First-principles data

CuAu₃Ag₆ (space group C2)
functional: EAM (force field)
transverse speed of sound in a polycrystal: 1.655 km/s
elastic Debye temperature: 218.5 K

delta-Al₃Ni₂, Cu_Ni, 1/18 substitution
functional: PBEsol
substitution energy: 0.8 eV

WS2O (space group P4/mmm)
functional: r2SCAN
bulk modulus: 138 GPa

TaPtS₂Se₂ (space group Cm), nanosheet, 2 ML
functional: r2SCAN+D3(BJ)
density of states within about 0.2 eV of the Fermi level: 0.591 states/eV per atom

ordered Sr₀.₅Ca₀.₅Cu₂O₂ (space group I4̄m2)
functional: HSE06
formation energy: -1.5 eV/atom

2H-SnS2 (space group P-3m1), sheet, 3 layers
functional: PBEsol+D3(BJ)
electron affinity: 5.2 eV
experimental value: SnS2 (P-3m1): electron affinity = 4.16 eV (single crystal, 300 K, slight surface contamination, possible band bending, XPS and IPES)

CdInGaSiAs₄ (space group I4̄)
functional: rSCAN
remark: doubtful: it includes the strain energy of another functional's geometry
energy of mixing from CdIn2SiAs4 and CdGa2SiAs4 in the I-42m structure: -1.296 meV/atom

YPdGa₂ (010) (space group Cmcm), 15.0-Å-thick slab
functional: r2SCAN+D3(BJ)
work function: 3.3 eV